DFT results

HfO₂ in Pca2₁, tantalum-on-hafnium substitution, total magnetization (μB): 1 for q = -4, 0 for q = -5; r2SCAN (remark: an unsure charge correction); mass-weighted displacement ΔQ between the charge states (-4/-5): 2.50 amu^½ Å; largest displacement of an atom between the charge states (-4/-5): 0.14 Å
zinc-blende Si₀.₅Ge₀.₅, silicon-site vacancy, ordered-alloy cell, N↑ − N↓ equivalent to 3 μB with defect charge -1 and 2 μB with defect charge -2; r2SCAN (remark: the spin is unsure); mass-weighted displacement ΔQ between the charge states (-1/-2): 2.68 amu^½ Å; largest displacement of an atom between the charge states (-1/-2): 0.13 Å